Calculated properties

- h-BN (P63/mmc), interstitial H, at the measured lattice, charge 0, spin 1/2, about C3v symmetry, nucleus: B with 3 N at 1.44 to 1.45 Å, 2.43 Å from the atom with the most spin, mean of 3 alike: r²SCAN on HSE06 geometries (remark: this charge is never the stable one; in a test radical the isotropic part was over 25% off the all-electron value) ¹¹B Fermi contact term A_iso -1.31 MHz, ¹¹B anisotropic hyperfine constant b (A∥ = a + 2b) 1.12 MHz
- 4H-carborundum, substitutional B on the C site, 4H polytype, charge 0, spin 1/2, on the quasi-cubic site of C, about C1 symmetry, nucleus: B with 4 Si at 1.92 to 1.99 Å, part of the defect and with the most spin: PBEsol on HSE06 geometries ¹¹B Fermi contact term A_iso 7.91 MHz, ¹¹B anisotropic hyperfine constant b (A∥ = a + 2b) 16.5 MHz, ¹¹B quadrupolar coupling constant CQ 1.44 MHz, Voronoi spin population of the atom 0.237 electrons